DFT results

| compound | symmetry | case | functional | result |
|---|---|---|---|---|
| Sr4Ti4O11 | Pmm2 | - | PBEsol | density of states within about 0.4 eV of the Fermi level 0.288 states/eV per atom; spin polarisation near the Fermi level 7.23 %; largest spin moment on one atom 0.170 μB |
| Mg6IrZn | I4/mmm | Cd substituting for Zn, 1 in 9 | optB86b-vdW | density of states within about 0.4 eV of the Fermi level 0.320 states/eV per atom |
| L12-ordered CrPt3 | - | Al(Cr), 1 out of 8 | BEEF-vdW | density of states within about 0.4 eV of the Fermi level 1.113 states/eV per atom; spin polarisation near the Fermi level 52.35 %; net spin moment of the cell 19 μB; largest spin moment on one atom 2.845 μB |
| Ti3Co3Ni2Al2 intermetallic | C2/m | - | r2SCAN | density of states within about 0.4 eV of the Fermi level 0.772 states/eV per atom |
| HfZrCTe | P63mc | - | BEEF-vdW | density of states within about 0.4 eV of the Fermi level 0.269 states/eV per atom |
| strontium calcium palladium antimonide (Sr2CaPd3Sb4) | P-4m2 | neutral V(Sr), 30-atom supercell | SOGGA11 | density of states within about 0.4 eV of the Fermi level 0.429 states/eV per atom |
| La6NOSn2 | Fm-3m | P(N), 1 out of 4 | r²SCAN+SOC | density of states within about 0.4 eV of the Fermi level 0.772 states/eV per atom |
| PdSb4Si2Ti8 | C2 | neutral Si(i), 30-atom supercell | HSE06 | density of states within about 0.4 eV of the Fermi level 0.486 states/eV per atom |
| cesium copper fluoride (CsCuF3) | I4/mcm | neutral H(i), 30-atom supercell | r2SCAN | density of states within about 0.4 eV of the Fermi level 0.265 states/eV per atom |
| Ge2Ir3Sc3Si | P31m | - | r²SCAN-L | density of states within about 0.4 eV of the Fermi level 0.326 states/eV per atom |
| AgCuIrMg3Y3 | P3 | neutral Mg(Y), 27-atom supercell | HISS | density of states within about 0.4 eV of the Fermi level 0.558 states/eV per atom |
| FeAl6 intermetallic | Cmcm | Cd(Al) (site 1 of 3), 1 out of 24 | LDA | density of states within about 0.4 eV of the Fermi level 0.336 states/eV per atom |
| TiMo2 intermetallic | I4/mmm | Hf(Ti), 1 out of 9 | HSE06 | density of states within about 0.4 eV of the Fermi level 0.700 states/eV per atom |
| FeRh2In intermetallic | Fm-3m | Ag(Rh), 1 out of 16 | r²SCAN+rVV10 | density of states within about 0.4 eV of the Fermi level 0.726 states/eV per atom; spin polarisation near the Fermi level -52.22 %; net spin moment of the cell 36.34 μB; largest spin moment on one atom 3.510 μB |
| yttrium nickel nitride (Y2NiN2) | I4/mmm | Co(Ni), 1 out of 5 | PBEsol | density of states within about 0.4 eV of the Fermi level 0.359 states/eV per atom; spin polarisation near the Fermi level -22.35 %; net spin moment of the cell 1.231 μB; largest spin moment on one atom 1.133 μB |
| Mg2ScPd3 | P4/mmm | neutral Pd vacancy (next to 4 Mg, 6 Pd and 4 Sc), 24-atom cell | r²SCAN+SOC | density of states within about 0.4 eV of the Fermi level 0.452 states/eV per atom |